Zn4SnGeSi2N8 (space group P1, #1) by PET-OMAD-S (machine-learned potential) -> ΔHf -0.5 eV atom⁻¹